Compound, Space group, Method, States at the Fermi level per eV per atom of its element (Ni 3d), States at the Fermi level per eV per atom of its element (Zn 3d), States at the Fermi level per eV per atom of its element (Sb 5s), States at the Fermi level per eV per atom of its element (Sb 5p)
nickel zinc antimonide NiZnSb, No. 216, DFT (r2SCAN), 0.38, 0.014, 0.036, 0.45